DFT results

[r2SCAN meta-GGA] amorphous 4:2:3 indium-gallium-zinc oxide, O atom (bonded to 4 In; 2.66 Å from the defect) at interstitial H (charge -1; as H on metal; nearest metals Zn at 1.6 Å, In at 1.9 Å, In at 2.4 Å, In at 3.1 Å and In at 3.2 Å) (remark: such values missed their lab check; a learned potential made the glass; usually not the lowest form at this charge; includes a lasting rearrangement of the glass): ¹⁷O quadrupole coupling C_Q (eQV_zz/h) = -3.70 MHz, quadrupolar asymmetry = 0.04
[r²SCAN-D4//ωB97X-D3(BJ)] gas-phase dissociative ionization e⁻ + Te(SiMe3)Cl → Te(SiMe3)⁺ + Cl + 2 e⁻ (remark: not checked against measurements): thermodynamic threshold (T = 0 K) = 10.48 eV
[scalar-relativistic ωB97M-V] neutral Mg atom interacting with a neutral Mn atom in vacuum, lowest electronic state found, classical scattering, repulsive part of the potential, vs. center-of-mass energy (remark: not checked against measurements): σ_m at 100 eV = 2.95 Å², σ_m at 300 eV = 1.64 Å², σ_m at 1000 eV = 0.744 Å², σ_m at 3000 eV = 0.340 Å²
[rev-vdW-DF2//r²SCAN+rVV10] iPrOH adsorbed on 4H-SiC(0001), with one OH on each top Si atom, adsorbed as the whole molecule, 1.02 per square nanometre (remark: not checked against measurements; an idealized termination): adsorption energy (negative if bound) = -0.56 eV
[GGA-PBEsol] a stack of amorphous HfO2 between TiN(111) electrodes with 5.2 more O per nm² (remark: one small model of the interface): Bader electrons gained by the electrode per unit interface area = -9.81 per nm²
[r²SCAN+rVV10] one H2O molecule on free-standing pristine monolayer InSe, activated complex for permeation (remark: bonds of the sheet break open): highest harmonic wavenumber of the guest with the sheet frozen = 3658 cm-1, harmonic vib. freq. of the guest (2nd highest, frozen host) = 2502 cm-1, guest harmonic frequency ω (mode 3 in descending order, sheet held stationary) = 1496 cm-1, 4th highest harmonic frequency from the guest-only partial Hessian = 817 cm-1, 5th highest harmonic frequency from the guest-only partial Hessian = 620 cm-1, 6th highest harmonic frequency from the guest-only partial Hessian = 472 cm-1
[a mean-field microkinetic model on optB88-vdW//rev-vdW-DF2 (worse than guessing on published processes)] Rh-on-Rh(111) thermal ALD with the Rh(C2H4)2(acac) half-cycle followed by the HCHO half-cycle, doses: 10 Pa for 2 s then 100 Pa for 10 s, with 5 s purges, acac: acetylacetonate (remark: this model missed its lab check; the model has no sink for the precursor's carbon, so any that stays limits growth; self-limited growth, with solid C favoured): net Rh deposition per ALD cycle at 300 °C = 1.2 atoms/nm², net Rh deposition per ALD cycle at 400 °C = 3.0 atoms/nm²
[r2SCAN meta-GGA] wurtzite GaN with Be on 6.25% of the cation sites and compensating vacancies on 2.08% of the N sites, stress-free, one quasi-random Ga45Be3N47 cell, single domain (remark: not checked against measurements): piezoelectric tensor element e33 = 0.73 C/m², piezoelectric tensor element e31 = -0.37 C/m², piezoelectric tensor element e15 = -0.25 C/m², piezoelectric modulus e31,f of a laterally clamped film = -0.54 C/m²
[HSE06 hybrid DFT] monoclinic ZrO2 in P21/c, vacancy of O next to a vacancy of O, charge -1, spin 1/2, on the O site with 4 Zr at a mean 2.21 Å and the O site with 4 Zr at a mean 2.21 Å, about Ci symmetry, nucleus: Zr with 7 O at 2.03 to 2.29 Å, 3.93 Å from the atom with the most spin, mean of 2 alike (remark: hardly checked against measurements for such a metal; the orbital term is left out, and may be large; the isotropic part lacks core polarization): axial hyperfine parameter b of ⁹¹Zr (defined by A∥ = a + 2b) = -0.17 MHz
[harmonic transition-state theory on RPBE//rev-vdW-DF2] conversion of hexafluoroacetylacetonate and H2O to hexafluoroacetylacetone (enol) and OH on ruthenium (0001) (all species adsorbed), Hhfac: hexafluoroacetylacetone (enol), hfac: hexafluoroacetylacetonate (remark: a lower minimum lies just before the saddle): log10(k_f/s⁻¹) at 200 °C, per site at unit coverages = 9.5, log10(k_f/s⁻¹) at 300 °C, per site at unit coverages = 9.8, log10(k_f/s⁻¹) at 400 °C, per site at unit coverages = 10.0
[ωB97M-V//ωB97X-D3(BJ)] gas-phase dissociative ionization e⁻ + NiCl2(thf) → NiCl(thf) + Cl⁺ + 2 e⁻, thf: tetrahydrofuran (remark: not checked against measurements; the double hybrid and the other functionals disagree): thermodynamic threshold (T = 0 K) = 16.36 eV
[ωB97M-V//ωB97X-D3(BJ)] dissociation of Al(OAc)2⁺ into Al(OAc)⁺ and OAc in the gas phase (remark: not checked against measurements): E_diss at 0 K = 6.44 eV
[ωB97M-V/SMD//B3LYP-D4 with no outer waters] solution-phase equilibrium C10H8N2 + [Ni(H2O)6]²⁺ ⇌ [Ni(C10H8N2)(H2O)4]²⁺ + 2 H2O (solvent: water), ligand, in any protonation state: 2,2′-bipyridine (remark: this method missed its lab check; the method's mean absolute error on like measurements is 8.1 log units): decadic logarithm of the complexation constant at 25 °C = 12.5, standard Gibbs free energy of reaction at 25 °C = -71.3 kJ/mol
[PBEsol ΔSCF on r²SCAN+rVV10 geometries] dimerized Si(100) (2×1) with a monolayer of H, one on each dimer atom, C atom (in C3H6O2; bonded to 2 H and 2 C) of reacted EtCOOH (inserted into a surface Si-Si bond), adsorbed at an areal density of 0.85/nm² (remark: other products may be lower): C 1s core ionization energy (relative to the vacuum level of the surface with no adsorbate, calibrated using one experimental peak) = 289.74 eV
[r2SCAN meta-GGA] an O vacancy near the interface of nitrided SiO2 on the polar faces of 4H-SiC, 2.0 Å into the amorphous SiO2 from interface 1, the Si face, (0001), of 4H-SiC against nitrided SiO2, at a site bonded to 2 Si, Fermi level at the VBM of 4H-SiC, against O2 molecules (remark: one site in one model; probably a metastable form; not checked against measurements): defect formation energy in charge state +2 = 3.06 eV, defect formation energy in charge state +1 = 5.70 eV
[r2SCAN meta-GGA] N_O in amorphous In-Ga-Zn-O (In:Ga:Zn = 1:3:2), original local environment of the O site: 1 Ga at 1.79 Å, 2 Zn at 1.94 and 2.10 Å, 1 In at 2.41 Å (remark: a learned potential made the glass; not checked against measurements, and a related check on crystals missed; the RPA puts such levels lower in energy; one site in one model; includes a lasting rearrangement of the glass): transition level ε(+/−) measured down from the CBM = 0.70 eV